Computed values

AgPd$_{2}$AuO$_{4}$ (P2/m) | r2SCAN | elastic stiffness constant C$_{46}$ 2.7 GPa
RbC$_{2}$N$_{7}$O$_{6}$ (P$\bar{1}$) | r2SCAN | elastic stiffness constant C$_{45}$ -0.3 GPa | elastic stiffness constant C$_{46}$ -0.2 GPa | elastic stiffness constant C$_{56}$ 0.0 GPa
LaCoF$_{5}$ (C2/c) | r2SCAN+U | elastic stiffness constant C$_{44}$ 25.5 GPa | elastic stiffness constant C$_{55}$ 51.6 GPa | elastic stiffness constant C$_{66}$ 12.6 GPa | elastic stiffness constant C$_{15}$ 54.4 GPa | elastic stiffness constant C$_{25}$ -21.5 GPa | elastic stiffness constant C$_{35}$ -18.8 GPa
Ag$_{2}$MgCoF$_{6}$ (P2$_{1}$/c) | r2SCAN+U | elastic stiffness constant C$_{11}$ 144 GPa | elastic stiffness constant C$_{12}$ 81.6 GPa | elastic stiffness constant C$_{13}$ 85.4 GPa | elastic stiffness constant C$_{22}$ 134 GPa | elastic stiffness constant C$_{23}$ 64.1 GPa | elastic stiffness constant C$_{33}$ 135 GPa
BaRhSb$_{2}$ (Cmcm) | r2SCAN+rVV10 | elastic stiffness constant C$_{11}$ 106 GPa | elastic stiffness constant C$_{12}$ 42.0 GPa | elastic stiffness constant C$_{13}$ 41.3 GPa | elastic stiffness constant C$_{22}$ 115 GPa | elastic stiffness constant C$_{23}$ 56.8 GPa | elastic stiffness constant C$_{33}$ 126 GPa
ScTiIn (Cmcm) | r2SCAN | elastic stiffness constant C$_{11}$ 110 GPa | elastic stiffness constant C$_{12}$ 54.9 GPa | elastic stiffness constant C$_{13}$ 69.2 GPa | elastic stiffness constant C$_{22}$ 141 GPa | elastic stiffness constant C$_{23}$ 39.3 GPa | elastic stiffness constant C$_{33}$ 152 GPa
BaIrGa (P4/nmm) | r2SCAN+rVV10 | elastic stiffness constant C$_{11}$ 117 GPa | elastic stiffness constant C$_{12}$ 32.5 GPa | elastic stiffness constant C$_{13}$ 15.8 GPa | elastic stiffness constant C$_{33}$ 27.1 GPa | elastic stiffness constant C$_{44}$ 11.0 GPa | elastic stiffness constant C$_{66}$ 45.6 GPa
Na$_{3}$AuO$_{2}$ (P4$_{2}$/mnm) | r2SCAN | elastic stiffness constant C$_{11}$ 69.9 GPa | elastic stiffness constant C$_{12}$ 51.1 GPa | elastic stiffness constant C$_{13}$ 20.0 GPa | elastic stiffness constant C$_{33}$ 80.6 GPa | elastic stiffness constant C$_{44}$ 9.7 GPa | elastic stiffness constant C$_{66}$ 40.5 GPa